Calculated properties

## GaCu2BSe4 (space group I-4), (102) face, Se termination above Cu2GaBSe2, from the bulk band edges
DFT-r2SCAN results
VBM depth below vacuum: 5.12 eV

## Ag2PO3F (space group C2/c), (001) face, a half-occupied layer of Ag termination above F, from the bulk band edges
DFT-HSE06 results
VBM depth below vacuum: 7.49 eV

## BaNi3V2O8(OH)2 (space group R-3m), (01-15) surface, ending in half a plane of Ni over 2 O and O, from the bulk band edges
DFT-HSE06 results
VBM depth below vacuum: 6.59 eV

## cubic Na3PSe4 (space group I-43m), (100) surface, ending in 2 Se over Na3P, from the bulk band edges
DFT-r2SCAN results
VBM depth below vacuum: 5.62 eV

## MoEuO4F (space group P21/c), (100) face, O termination above a half-occupied layer of O, Mo, O and O, from the bulk band edges
DFT-HSE06 results
VBM depth below vacuum: 10.25 eV

## Cu2Ag2TeO6 (space group C2/m), (010) face, AgCuO2 termination above TeO2, from the bulk band edges
DFT-r2SCAN results
VBM depth below vacuum: 5.52 eV

## CoK6S4 (space group P63mc), (11-20) face, K termination above KS, from the bulk band edges
DFT-HSE06 results
VBM depth below vacuum: 3.13 eV

## purpurite (MnPO4), (010) face, O termination above MnPO2, from the bulk band edges
DFT-HSE06 results
VBM depth below vacuum: 9.09 eV

## Cs3B12H12Br (space group R-3m), (10-11) face, a half-occupied layer of Cs2Br termination above H, from the bulk band edges
DFT-r2SCAN results
VBM depth below vacuum: 5.79 eV

## AgDySe2 (space group P212121), (011) face, Ag termination above Se, from the bulk band edges
DFT-r2SCAN results
remark: 4f levels left out
VBM depth below vacuum: 5.48 eV

## VCaO2 (space group R-3m), (10-14) face, VCaO2 termination above VCaO2, from the bulk band edges
r2SCAN+U results
VBM depth below vacuum: 1.97 eV

## Au2PtMgO4 (space group P2/m), (001) face, 2 Au termination above 2 O, from the bulk band edges
DFT-HSE06 results
VBM depth below vacuum: 5.16 eV

## BaFe2P4O14 (space group P-1), (100) face, O termination above a half-occupied layer of Ba and P, from the bulk band edges
r2SCAN+U results
VBM depth below vacuum: 8.01 eV

## Al4V2O9 (space group P-3c1), (0001) surface, ending in V over 3 O, from the bulk band edges
r2SCAN+U results
VBM depth below vacuum: 4.08 eV

## Ru2Ge3 (space group Pbcn), (100) face, Ge termination above 2 Ru, from the bulk band edges
DFT-r2SCAN results
VBM depth below vacuum: 4.64 eV

## Sn2MgF6 (space group P21/c), (011) face, F termination above Sn, from the bulk band edges
DFT-HSE06 results
VBM depth below vacuum: 7.77 eV

## BaN6 (space group P21/m), (101) face, 2 N termination above N, from the bulk band edges
DFT-r2SCAN results
VBM depth below vacuum: 6.89 eV

## HfCrCuS4 (space group Imma), (110) face, a half-occupied layer of Cu termination above S, from the bulk band edges
DFT-r2SCAN results
VBM depth below vacuum: 5.43 eV

## SrCa(CO3)2 (space group Pmc21), (100) surface, ending in O over SrCO, from the bulk band edges
DFT-r2SCAN results
VBM depth below vacuum: 7.16 eV

## Al4CON2 (space group I-42m), (102) face, Al4CON2 termination above Al4CON2, from the bulk band edges
DFT-HSE06 results
VBM depth below vacuum: 6.05 eV

## G-type La2Si2O7, (001) face, 2 O termination above La and SiO, from the bulk band edges
DFT-r2SCAN results
VBM depth below vacuum: 7.08 eV

## AlY3O6 (space group R-3), (11-20) face, a half-occupied layer of O termination above Y, from the bulk band edges
DFT-r2SCAN results
VBM depth below vacuum: 5.43 eV

## Ga2ZnSiAs4 (space group I-42m), (001) face, a half-occupied layer of Ga termination above 2 As, from the bulk band edges
DFT-HSE06 results
VBM depth below vacuum: 4.97 eV

## CrBaSeO6 (space group C2), (10-1) face, O termination above BaCrSeO3, from the bulk band edges
DFT-HSE06 results
VBM depth below vacuum: 6.72 eV